Simulation summary

DD-PBE0 on HSE06 geometries gives Zr<sub>Hf</sub> in m-HfO<sub>2</sub> (charge -1, spin 1/2, about C1 symmetry) a net spin on all the Hf atoms of 0.25 electrons, a net spin on all the O atoms of 0.32 electrons and a net spin on all the Zr atoms of 0.43 electrons. PBEsol on HSE06 geometries gives V<sub>Hf</sub> in hafnon (HfSiO<sub>4</sub>) (charge -3, spin 1/2, about Cs symmetry) (remark: this charge is never the stable one) a net spin on all the Hf atoms of -0.01 electrons, a net spin on all the O atoms of 1.02 electrons and a net spin on all the Si atoms of -0.01 electrons.